DFT results

1. Langmuir–Hinshelwood step cyclo[CH(O)CHCH2CH2CHCH](a) + O(a) → cyclo[CH(O)CHCH2CHCHCH](a) + OH(a) over Ir(211): optB88-vdW//rev-vdW-DF2 (remark: not checked against measurements) ΔE_rxn (species adsorbed separately) -0.38 eV
2. clean (100) facet of Cu, reaction Hf(NEtMe)4 → Hf(NEtMe)3* + NEtMe* (Hf(NEtMe)4 = tetrakis(ethylmethylamido)hafnium), surface cell area 1.01 nm²: rev-vdW-DF2//r2SCAN+rVV10 (remark: not checked against measurements) annealed-surface reaction energy, separated reactants to adsorbed products -1.79 eV
3. the reaction Mo(CH2CHCH2)Cp(CO)2* → Mo(CH2CCH2)Cp(CO)2* + H* on Mo(321): rev-vdW-DF2 (remark: this method puts whole depositions too far uphill) ΔE_rxn (species adsorbed separately) -0.50 eV
4. SiF2CH3* → CH3* + SiF2* on the Si-terminated (10-11) surface of hexagonal MoSi2: RPBE//rev-vdW-DF2 (remark: not checked against measurements) ΔE_rxn (species adsorbed separately) -0.17 eV
5. reaction Al(hfac)* → Al* + hfac* on Ru(0001), hfac: hexafluoroacetylacetonate: r2SCAN+rVV10//rev-vdW-DF2 (remark: this method puts whole depositions too far uphill) ΔE_rxn (species adsorbed separately) 1.14 eV
6. a-SiO2 slab with 4.1 surface OH per nm², reaction O-[C3H9Si]* + MoO2Cl2 → O-MoOCl2(O[C3H9Si])* at a full inhibitor layer of (dimethylamino)trimethylsilane (bound by SiMe3(NMe2) + H* → SiC3H9* + C2H7N; 2.8 per nm²), surface cell area 1.45 nm²: HSE06-D3(BJ)//r2SCAN+rVV10 (remark: not checked against measurements; one patch of a glass that a learned potential made; the slab has a lower form) adsorbed-product state energy with respect to the isolated reactants -0.37 eV
7. dissociation step *Al(CH2CHCH2)(CH3) → *Al(CH2CHCH2) + *CH3 on the (110) facet of RhAl terminated by both Al and Rh: r2SCAN+rVV10//rev-vdW-DF2 (remark: this method puts whole depositions too far uphill) ΔE_rxn (species adsorbed separately) 0.44 eV
8. OH-covered Cu2O(100) (5.6 bridging OH per nm²), a model for native Cu oxide, reaction Mo(cht)(CO)3 → Mo(cht)(CO)2* + CO (Mo(cht)(CO)3 = tricarbonyl(cycloheptatriene)molybdenum), surface cell area 1.43 nm²: r2SCAN+rVV10 (remark: not checked against measurements) adsorbed-product state energy with respect to the isolated reactants -0.32 eV, ΔE_rxn (separated reactants → separated products) 0.26 eV, byproduct desorption energy, E_des 0.58 eV